Task: estimate the AM05 result for Hf2V in P-3m1 (at 1 GPa).
Answer: density of states within about 0.2 eV of the Fermi energy 1.044 states/eV per atom

Q: What does r2SCAN give for MnFeCo3Pt3 in R-3m?
A: The density of states within about 0.2 eV of the Fermi energy is 0.705 states/eV per atom, the DOS spin polarization near E_F is -51.72 % and the max. atomic spin moment m_s is 3.626 μB.

Q: What does PBEsol give for TaGeSi in P3_212, No. 153 (+2% biaxial strain in the (11-20) plane, other dimensions held)?
A: The density of states within about 0.2 eV of the Fermi energy is 0.404 states/eV per atom, the energy relative to the unstrained structure is 16.79 meV per atom and the mean biaxial stress (tension positive) is 8.612 GPa.

Task: estimate the LDA result for SnTaTe4 in P-6m2, No. 187.
Answer: density of states within about 0.2 eV of the Fermi energy 0.847 states/eV per atom